a mean-field microkinetic model on rev-vdW-DF2 (worse than guessing on published processes) predicts that thermal Ir ALD (Ir(C2H4)2(acac) + CH3OH) on Ir(211) (doses: 10 Pa for 2 s then 100 Pa for 10 s, with 5 s purges, acac: acetylacetonate) (remark: this model missed its lab check; every site acts as a step edge in the model; the model has no sink for the precursor's carbon, so any that stays limits growth; no growth of Ir, with solid C favoured; that may be false, as this functional puts deposition too far uphill) has a net Ir growth per cycle (100 °C) of 0.00 atoms/nm², a net Ir growth per cycle (200 °C) of 0.00 atoms/nm², a net Ir growth per cycle (300 °C) of 0.00 atoms/nm² and a net Ir growth per cycle (400 °C) of 0.0056 atoms/nm².